First-principles data

According to r2SCAN, RhF₄ in Fdd2, no. 43 has a vibrational free energy at 50 K of 59 meV/atom, a vibrational free energy at 100 K of 57 meV/atom, a vibrational free energy at 200 K of 46 meV/atom, a vibrational free energy at 298 K of 27 meV/atom, a vibrational free energy at 600 K of -70 meV/atom and a vibrational free energy at 1000 K of -254 meV/atom.
According to r2SCAN+rVV10, Cs₃Re₃S₄I₄ in Fm3̄m, no. 225 has an average self-force constant of Cs of 22 N/m, an average self-force constant of Re of 549 N/m, an average self-force constant of S of 181 N/m and an average self-force constant of I of 45 N/m.
At the r2SCAN level, CuInGeS₄ in I4̄, no. 82 shows an ω_max of 397 1/cm, a highest LO phonon frequency at Γ of 397 1/cm, a phonon band center of 211 1/cm, a Debye temperature ΘD based on the mean phonon frequency ⟨ω⟩ of 404 K, a largest frequency gap in the phonon band structure of 60 1/cm and a zero-point energy (ZPE) of 39.1 meV/atom.
At the r2SCAN level, SrTeSe2 in Pm shows a n for E ∥ (θ = 83° from z, φ = 180° from x) of 2.495, a n for E ∥ (θ = 7° from z, φ = 0° from x) of 3.534 and a refractive index for polarisation parallel to the b-axis of 3.899.
At the r2SCAN+rVV10 level, BaAgScTe₃ in P2₁/m, no. 11 (at a temperature of 300 K) shows a frequency ω at which the normalized cumulative κL reaches 50% of 27 1/cm and a frequency ω at which the normalized cumulative κL reaches 90% of 97 1/cm.
At the r2SCAN level, CuNiCr₄Se₈ in F4̄3m, no. 216 shows a V/N of 19.9 Å^3/atom.
According to r2SCAN+rVV10, ordered Mg₀.₅Cd₀.₅Te₀.₅Se₀.₅ in Cc, no. 9 (remark: without LO-TO splitting) has a highest-frequency Γ mode without LO–TO splitting of 290 1/cm.
At the r2SCAN level, In2WO6 in P42/mnm shows a W–O nearest-neighbor distance of 1.92 angstrom and an In–O nearest-neighbor distance of 2.13 angstrom.